Computed values

crystal & symmetry & theory & result & measured \\
\hline
UCoGa₅ & No. 123 & DFT (PBEsol) & theoretical density 9.250 g/cc; mean distance to the closest neighbouring atom 2.584 Å; a-axis length 4.185 Å; cell length c 6.618 Å; Co-site bond length averaged over the 8 nearest neighbours 2.451 Å & density = 8.88 g/cm³ (HoGa5Co type, single crystal, X-ray density, X-ray diffraction), a = 4.236, c = 6.728 Å (HoCoGa5 type, diffraction) \\
La₄BiTe₃ & No. 65 & r2SCAN meta-GGA & theoretical density 6.821 g/cc; mean distance to the closest neighbouring atom 3.268 Å; a-axis length 9.238 Å; b-axis lattice constant 13.07 Å; cell length c 4.626 Å; Bi-site bond length averaged over the 6 nearest neighbours 3.268 Å & - \\